Calculated properties

| formula | symmetry | case | theory | result |
|---|---|---|---|---|
| FeGa2Se4 | I-4, no. 82 | - | vdW-DF2 | near-Fermi-level density of states (DOS, window half-width ≈ 0.2 eV) 0.527 states/eV per atom; spin polarization near the Fermi level -98.80 %; maximum local spin moment 3.229 Bohr magnetons |
| Fe3PdP | Pm-3m | - | HSE06 | near-Fermi-level density of states (DOS, window half-width ≈ 0.2 eV) 0.201 states/eV per atom; spin polarization near the Fermi level -49.87 %; maximum local spin moment 3.087 Bohr magnetons |
| ScCu2 | P6/mmm, no. 191 | fixed ScZn2 cell | HSE06 | near-Fermi-level density of states (DOS, window half-width ≈ 0.2 eV) 0.573 states/eV per atom; average Fermi velocity 5.722 10⁵ m/s |
| CaPd2GeSi | I4mm, no. 107 | - | BLYP | near-Fermi-level density of states (DOS, window half-width ≈ 0.2 eV) 0.561 states/eV per atom |
| Pt2CuIn | Cmmm, no. 65 | - | PBEsol | near-Fermi-level density of states (DOS, window half-width ≈ 0.2 eV) 0.307 states/eV per atom; average Fermi velocity 7.876 10⁵ m/s; Voigt–Reuss–Hill shear modulus 64.29 GPa; modulus of elasticity (Hill average) 173.7 GPa; ħω_p (directional average) 6.053 eV; ρ0λ averaged over transport directions 11.44 10⁻¹⁶ Ω m² |
| YZn2Al3 | P6/mmm, no. 191 | - | r²SCAN+SOC | near-Fermi-level density of states (DOS, window half-width ≈ 0.2 eV) 0.382 states/eV per atom |
| PtSb2 | Fm-3m, no. 225 | - | r²SCAN | near-Fermi-level density of states (DOS, window half-width ≈ 0.2 eV) 0.316 states/eV per atom; average Fermi velocity 7.350 10⁵ m/s |
| ordered Ba2Sb0.5As0.5 | P4/mmm, no. 123 | - | r²SCAN | near-Fermi-level density of states (DOS, window half-width ≈ 0.2 eV) 0.595 states/eV per atom; ħω_p (directional average) 2.334 eV; free-carrier plasma energy in the ab plane 2.299 eV; free-carrier plasma energy in the c direction 2.402 eV; ρ0λ averaged over transport directions 39.16 10⁻¹⁶ Ω m²; product of resistivity and electron mean free path in the ab plane 39.74 10⁻¹⁶ Ω m² |